DFT results

When ordered Mg₀.₆Hg₀.₄Te in R3m is calculated with PET-MAD-S 1.6 (machine-learned potential), the lowest optical phonon at the zone centre (negative if imaginary) is 15.13 cm⁻¹.
When TaAg₂Cu₃ in P4mm is calculated with EAM (force field) (remark: doubtful: it relaxed to a cell whose proportions differ from the given one's by over 8%), the lowest optical phonon at the zone centre (negative if imaginary) is 59.31 cm⁻¹.
We ran r2SCAN on BeCdSeTe in Pmm2 (+1% biaxial strain in the (100) plane) and found that its lowest optical phonon at the zone centre (negative if imaginary) is 67.45 cm⁻¹.
When Hg3SSe2 in Imm2 is calculated with r2SCAN, the lowest optical phonon at the zone centre (negative if imaginary) is 17.88 cm⁻¹.
When 2H-Si₀.₅Ge₀.₅ (at 2 GPa) is calculated with WC, the lowest optical phonon at the zone centre (negative if imaginary) is 61.68 cm⁻¹.
We ran PBEsol on B₂PAs in I4̄2d (-4.5% uniaxial strain along [110]) and found that its lowest optical phonon at the zone centre (negative if imaginary) is 211.4 cm⁻¹.
When In₂Ga₂NAs₃ in Cm is calculated with GFN1-xTB (tight binding), the lowest optical phonon at the zone centre (negative if imaginary) is -25.58 cm⁻¹.
When RbGaSbH in P3m1 is calculated with PBEsol, the lowest optical phonon at the zone centre (negative if imaginary) is 72.08 cm⁻¹.
We ran CHGNet 0.3.0 (machine-learned potential) on NbV3Ni8 in Immm (+0.5% biaxial strain in the (001) plane) and found that its lowest optical phonon at the zone centre (negative if imaginary) is -95.86 cm⁻¹.
We ran EAM (force field) on W₅Pt in Cmmm (remark: doubtful: it relaxed to a cell whose proportions differ from the given one's by over 8%) and found that its lowest optical phonon at the zone centre (negative if imaginary) is 87.76 cm⁻¹.
When SiP in R-3m (at 1.5 GPa) is calculated with rev-vdW-DF2, the lowest optical phonon at the zone centre (negative if imaginary) is 105.5 cm⁻¹.
When Mo₄ZnGaC₂ in P6̄m2 is calculated with PBEsol, the lowest optical phonon at the zone centre (negative if imaginary) is 78.32 cm⁻¹, the resistivity from phonons at 300 K (in the basal plane) is 17.97 μΩ cm, the resistivity from phonons at 300 K (along c) is 86.70 μΩ cm, the electron-phonon coupling constant λ is 0.526 and the electrons' mean free path at 300 K is 4.834 nm.
When Rb2KTlCl4 in P2/m is calculated with MACE-MPA-0 (machine-learned potential), the lowest optical phonon at the zone centre (negative if imaginary) is 26.71 cm⁻¹.
When Mg₃Pd₂Cu in P4/mmm is calculated with vdW-DF2, the lowest optical phonon at the zone centre (negative if imaginary) is 77.26 cm⁻¹.
When V2MoSi in Ama2 is calculated with PET-MAD-S 1.6 (machine-learned potential), the lowest optical phonon at the zone centre (negative if imaginary) is 188.7 cm⁻¹.
We ran PBEsol on ordered HgS₀.₄Se₀.₆ in I4̄m2 and found that its lowest optical phonon at the zone centre (negative if imaginary) is 18.02 cm⁻¹, its mean lattice thermal conductivity at 300 K is 0.885 W/(m K), its lattice thermal conductivity across the c axis at 300 K is 0.934 W/(m K) and its mean lattice thermal conductivity at 300 K with a single isotope of each element is 0.888 W/(m K).